Relaxed structures from a DFT study of N on O's site next to a vacancy of Al in Al2O3 (C2/m); on the Al site with 4 O at a mean 1.77 Å and the O site with 3 Al at a mean 1.79 Å

They can include metastable forms, forms that only their symmetry keeps from distorting, and reference structures, such as a clean host or a free molecule. Many lattices were held, and may come from another functional. Learned potentials proposed many of the starting structures, and made any amorphous part.

A supercell with the defect (75 Al, 1 N and 113 O atoms, charge -1, net moment 1 μB), relaxed in HSE06:
189
Lattice="1.3533 11.64 -5.4554 -10.4556 5.82 -5.4297 3.1978 7.275 10.8979" pbc="T T T"
Al -8.442 17.456 -9.267
O -8.01 11.633 -7.561
O -8.052 14.562 -7.573
O -8.039 17.468 -7.558
Al -5.228 12.925 -7.07
Al -5.21 15.903 -7.054
O -4.294 14.427 -6.78
Al -2.445 14.474 -6.457
Al -8.267 10.196 -6.434
Al -8.328 13.096 -6.441
Al -8.345 16.004 -6.426
O -0.546 11.647 -5.817
O -6.531 13.081 -5.832
O -6.509 15.977 -5.811
O -6.527 18.879 -5.793
O -6.437 10.12 -5.577
Al -4.489 10.255 -5.356
O -2.566 10.224 -5.189
O -8.498 11.621 -5.072
O -2.567 13.078 -5.083
O -8.503 14.544 -5.068
O -2.599 15.973 -5.075
O -8.562 8.72 -5.034
Al -0.759 13.089 -4.452
Al -6.649 14.519 -4.461
Al -6.614 5.828 -4.443
Al -6.861 8.76 -4.373
Al -0.82 10.183 -4.442
Al -6.706 11.618 -4.381
Al -6.672 17.447 -4.438
Al -6.668 20.378 -4.439
O -4.884 11.66 -4.272
O 1.071 10.188 -4.126
O 1.068 13.085 -4.111
O -4.809 14.497 -4.119
O -4.823 17.436 -4.127
Al -3.754 7.257 -3.773
Al -3.883 12.998 -3.849
Al -3.905 15.964 -3.844
N -4.368 9.048 -3.745
O -6.93 4.359 -3.314
O -6.91 7.29 -3.286
O -1.065 8.713 -3.322
O -1.084 11.634 -3.317
O -6.983 13.09 -3.303
O -1.065 14.539 -3.302
O -6.959 15.984 -3.314
O -6.955 18.906 -3.305
O -6.944 21.817 -3.296
O -7.021 10.154 -3.203
O -3.888 9.65 -2.636
O -3.504 4.292 -2.123
O -3.448 7.118 -2.068
O -3.52 13.064 -2.117
O -3.497 15.994 -2.144
O -3.495 18.924 -2.142
Al -0.652 2.915 -1.608
Al -0.657 5.801 -1.603
Al -6.588 7.193 -1.563
Al -0.648 8.716 -1.626
Al -0.666 11.633 -1.625
Al -6.569 13.087 -1.605
Al -0.668 14.552 -1.59
Al -6.573 15.997 -1.603
Al -0.632 17.47 -1.574
Al -6.562 18.915 -1.599
Al -6.543 21.834 -1.604
Al -6.526 10.129 -1.54
O 0.299 4.362 -1.32
O -5.645 5.738 -1.299
O 0.276 7.261 -1.325
O 0.266 10.18 -1.325
O -5.606 11.622 -1.336
O 0.251 13.084 -1.304
O -5.628 14.544 -1.318
O 0.264 15.994 -1.294
O -5.633 17.453 -1.325
O -5.625 20.372 -1.313
O -5.656 8.628 -1.239
Al -3.797 5.711 -0.969
Al -3.828 8.572 -1.014
Al 2.097 13.112 -0.976
Al -3.806 14.578 -1.007
Al -3.791 17.467 -1.02
Al -3.792 20.382 -1.015
Al -3.857 11.782 -0.85
O -1.95 2.898 -0.359
O -2.005 8.752 -0.445
O -2.02 11.582 -0.449
O -7.819 13.155 -0.363
O -1.988 14.535 -0.358
O -1.995 17.461 -0.439
O -1.952 5.782 -0.347
O -7.818 10.124 -0.336
O -3.98 10.194 0.25
O -3.963 18.925 0.343
O -3.943 7.24 0.394
O 1.947 11.633 0.373
O -3.961 13.123 0.419
O 1.956 14.551 0.382
O -3.967 16.011 0.358
O -3.94 21.848 0.361
Al -2.112 10.193 0.942
Al -2.159 18.934 0.948
Al -2.122 4.353 1.016
Al -2.125 7.25 1.015
Al -8.115 11.643 1.019
Al -2.166 16.026 0.979
Al -2.109 13.178 1.07
O -0.296 4.371 1.319
O -0.289 7.302 1.286
O -6.166 8.72 1.343
O -0.279 10.214 1.294
O -6.177 11.648 1.315
O -0.274 13.167 1.331
O -6.156 17.467 1.344
O -6.152 20.366 1.344
O -6.164 14.578 1.351
O -0.386 18.916 1.389
O -0.405 16.025 1.455
Al 0.638 5.832 1.573
Al -5.255 7.256 1.619
Al 0.659 8.751 1.61
Al -5.253 10.189 1.592
Al 0.642 11.69 1.608
Al 0.67 14.681 1.623
Al -5.22 16.018 1.65
Al -5.212 18.915 1.63
Al -5.235 21.836 1.614
Al 0.603 2.918 1.65
Al -5.281 13.108 1.66
O -2.433 8.756 2.092
O -2.416 11.66 2.096
O -2.339 17.483 2.058
O -2.488 20.369 2.132
O -2.406 5.815 2.158
O -2.496 14.592 2.183
Al -0.564 17.509 2.52
O 1.076 5.833 3.244
O 1.039 2.913 3.34
O 1.046 8.743 3.314
O -4.824 10.201 3.3
O 1.037 11.659 3.316
O 1.092 14.564 3.329
O 1.043 17.437 3.297
O 1.115 20.334 3.302
O -4.833 13.108 3.354
O -4.818 16.009 3.363
Al -2.024 8.762 3.815
Al -2.013 11.706 3.82
Al -2.021 14.713 3.876
O -1.094 7.315 4.118
O -1.103 10.228 4.105
O -6.958 11.646 4.146
O -1.11 13.187 4.113
O -1 18.761 4.098
O -6.969 14.559 4.155
O -1.019 16.107 4.308
Al 0.891 18.886 4.427
Al 0.771 4.43 4.485
Al 0.763 7.233 4.476
Al 0.744 10.183 4.455
Al -5.124 11.643 4.476
Al 0.747 13.117 4.45
Al -5.144 14.556 4.49
Al 0.863 16.019 4.46
O -3.328 8.752 5.061
O 2.594 10.203 5.072
O -3.293 11.67 5.086
O 2.611 13.086 5.081
O 2.642 15.999 5.09
O -3.29 14.61 5.16
O 0.709 5.83 5.671
O 0.611 8.737 5.811
O 0.599 11.642 5.813
O 0.658 14.525 5.821
O -5.279 13.114 5.858
Al 2.443 8.732 6.428
Al 2.448 11.636 6.436
Al 2.474 14.535 6.44
Al -3.448 10.164 6.464
O -1.609 10.129 6.771
O -1.573 13.115 6.786
Al -0.677 8.621 7.05
Al -0.694 11.599 7.06
O 2.174 7.294 7.581
O 2.149 10.193 7.578
O 2.143 13.086 7.584
Al 2.569 7.282 9.279
